Calculated properties

Task: estimate the DFT-r2SCAN result for Zn2Pd5Mg (space group I4/mmm, #139).
Answer: near-Fermi-level density of states (DOS, window half-width ≈ 0.4 eV) 0.237 states/eV per atom

Q: What does DFT (LDA) give for Ti8N3O2 (space group C2/m, #12) (remark: doubtful: it includes the strain energy of another functional's geometry)?
A: The formation energy from the elements is -2.15 eV atom⁻¹.

Task: estimate the r2SCAN+D3(BJ)-ATM result for N substituting for S (site 8 of 9) in a sheet of W2Mo3S9Se (5.56% N) (remark: doubtful).
Answer: total spin magnetic moment of the cell 0.333 Bohr magnetons and largest on-site spin moment 0.075 Bohr magnetons

Q: What does r2SCAN+D4 give for the ZnCd2Se3(10-10) surface (space group P31m, #157) (18.8 Å film)?
A: The electron affinity (EA) is 4.29 eV.